Computed values

[optB88-vdW] trigonal Cd3SSe2 (P-3m1), (10-10) face, 3.4 Å thick film (remark: doubtful: the gap is so narrow that the bands may be crossed or inverted): calculated bandgap energy = 0.1 eV
[HSE06@PBE] wurtzite zinc monoxide, (10-10) face, 11.4 Å thick film: electron affinity χ = 4.8 eV; vs observed: electron affinity = 4.6 eV (single crystal, (10-10) face, sputtered and annealed, extrapolated to time zero after annealing, ARUPS)
[PET-MAD-S 1.6 (machine-learned potential)] rhombohedral V3BiSb (R-3m) (remark: doubtful: the cell and its end members may not have kept one structure): mixing energy relative to V3Sb2 and V3Bi2 in the R-3m structure = 11.35 meV per atom
[GGA-PBE] Ge4CSi3 (P3m1): theoretical density = 4.137 g/cc, mean nearest-neighbor separation = 2.269 Å, unit-cell edge length a = 3.779 Å, cell parameter along the c axis = 12.55 Å, mean interatomic distance between germanium and its 4 nearest neighbouring atoms = 2.360 Å, mean interatomic distance between carbon and its 4 nearest neighbouring atoms = 2.189 Å
[r²SCAN] alpha-sodium ferrite (R-3m), (11-20) face, 7.6 Å thick film (remark: not the ground state): electron affinity χ = 3.4 eV
[GGA-PBE] L10 PdPt (remark: doubtful: it includes the strain energy of another functional's geometry): ΔH_mix from the Fm-3m end members Pt and Pd = -20.25 meV per atom
[SevenNet-0 (machine-learned potential)] trigonal GaAlNAs (P3m1): heat of formation = -0.3 eV per atom
[PW91] cubic HfNF (F-43m), (110) face, 16.3 Å thick film: electron affinity χ = 1.8 eV